[DFT (r2SCAN)] Ti2Fe3Zn in P-3m1, (10-10) surface: surface energy per unit area = 2.1 J m-2
[DFT (r2SCAN)] Ba2RuGe3 in #189, (11-20)-oriented surface (remark: perhaps lowered by a distortion): surface energy per unit area = 0.5 J m-2
[r2SCAN+rVV10] Zr3TiO in #221, (100)-oriented surface: surface energy per unit area = 1.8 J m-2
[r2SCAN+rVV10] BaPb4Bi5Cu5O10Se5 in #85, (001)-oriented surface: surface energy per unit area = 0.2 J m-2
[DFT (r2SCAN)] Hf2OsTl in #123, (110)-oriented surface: surface energy per unit area = 1.4 J m-2
[DFT (PBEsol)] Ba8Ga3 in #2, (001)-oriented surface: surface energy per unit area = 0.4 J m-2
[r2SCAN+rVV10] LaNbO4 in #60, (001)-oriented surface: surface energy per unit area = 1.0 J m-2
[DFT (r2SCAN)] LiFe2Ir4Ga in #123, (112)-oriented surface: surface energy per unit area = 2.3 J m-2
[DFT (r2SCAN)] Zn2Ti3Ta2O13 in P-1, (010) surface: surface energy per unit area = 1.1 J m-2
[r2SCAN+rVV10] Sn5GeO12 in #47, (100)-oriented surface: surface energy per unit area = 1.5 J m-2
[DFT (r2SCAN)] NbZnGaAl in #119, (114)-oriented surface: surface energy per unit area = 1.8 J m-2
[DFT (r2SCAN)] Y2Pd in #227, (110)-oriented surface (remark: perhaps lowered by a distortion): surface energy per unit area = 1.1 J m-2
[DFT (r2SCAN)] Ba2Pd3PtTl2In2 in #115, (100)-oriented surface: surface energy per unit area = 0.7 J m-2
[DFT (r2SCAN)] Cd11Zn4AlPTe15 in #8, (001)-oriented surface: surface energy per unit area = 0.3 J m-2
[DFT (r2SCAN)] Ni4N in Pm-3m, (100) surface: surface energy per unit area = 1.7 J m-2
[DFT (r2SCAN)] Sr2CoTaO6 in P63/mmc, (11-20) surface, no spin (remark: may be polar): surface energy per unit area = 1.5 J m-2
[DFT (r2SCAN)] Ho3Ga5 in Cmcm, (113) surface: surface energy per unit area = 1.3 J m-2
[r2SCAN+rVV10] Ag4PbMg13In2Te20 in #82, (100)-oriented surface: surface energy per unit area = 0.6 J m-2
[DFT (r2SCAN)] TaFeOsAl in #216, (331)-oriented surface, spin polarisation off (remark: may be polar): surface energy per unit area = 3.4 J m-2
[DFT (r2SCAN)] Ti4Ru3 in #148, (3-1-21)-oriented surface: surface energy per unit area = 2.7 J m-2
[r2SCAN+U+rVV10] Cu(NO3)2 in #61, (001)-oriented surface: surface energy per unit area = 0.2 J m-2
[DFT (r2SCAN)] AcOsGe3 in #223, (111)-oriented surface: surface energy per unit area = 1.1 J m-2
[DFT (PBEsol)] Au2SiSe3 in #9, (010)-oriented surface: surface energy per unit area = 0.3 J m-2
[r2SCAN+rVV10] Cu3TaTe4 in P-43m, (100) surface: surface energy per unit area = 0.6 J m-2